DFT results

Calculations on SnGeO4 (Cmmm) with WC yield an average electron effective mass of 0.16 mₑ.
With GGA-PBEsol, we obtain for Ta3V3N4 (P4mm) a calculated bandgap of 0.00 eV.
Calculations on NiAgAl3 (P3m1) ((0001) in-plane biaxial strain of +1.2%) with GGA-PBE yield a mean atomic volume of 16.2 Å³/atom.
With DFT-LDA, we obtain for Sn2TiZrO6 (P4/mmm) an average electron effective mass of 0.25 mₑ.
With GGA-PBE, we obtain for Al3Ge (P6_3/mmc) (remark: without LO-TO splitting) a highest Γ-point phonon frequency of 279 cm^-1.
With GGA-PBE, we obtain for HfZrGe2O8 (C2/m) (+1.5% axial strain in the [010] direction) a maximum first-shell Hf–neighbour separation r_max of 2.110 Å and a mean ε_trans of -0.479 %.
Calculations on SnCdS2 (R-3m) (fixed PbCdS2 cell) with GGA-PBEsol yield a calculated bandgap of 0.24 eV.
With GGA-PBEsol, we obtain for Y2Sc3N5 (R-3m) ((10-10) in-plane biaxial strain of -1.5%) a mean atomic volume of 12.1 Å³/atom.
Calculations on Ti2GeO6 (C222) with GGA-PBEsol yield a calculated direct gap Eg,dir of 3.788 eV.
With GGA-PBE, we obtain for orthorhombic BaCl2 (Pnma) (+0.75% biaxial strain in the (100) plane) a calculated direct gap Eg,dir of 5.067 eV.
Calculations on SnSi4C2Ge3 (Cm) with SevenNet-l3i5 (machine-learned potential) yield a mean atomic volume of 17.6 Å³/atom.
With rev-vdW-DF2, we obtain for MnPSe3 (R-3) a mean atomic volume of 22.9 Å³/atom.
With GGA-PBEsol, we obtain for CoAuCu2Sn4 (P3m1) a mean atomic volume of 18.7 Å³/atom.
With GGA-PBEsol, we obtain for FeB-type MnB (Pnma) (+4.5% biaxial strain in the (001) plane, other dimensions held) (remark: doubtful) an energy relative to the unstrained structure of 61.16 meV per atom.
Calculations on a sheet of WS2 with r²SCAN yield a work function φ of 5.86 eV.
Calculations on SnSi4Ge5 (I-4) (+1% axial strain in the [001] direction) with r²SCAN yield a direction-averaged hole mass mh (harmonic mean) of 0.142 mₑ, an energy relative to the unstrained structure of 0.719 meV per atom and a uniaxial stress (tension positive) of 1.105 GPa.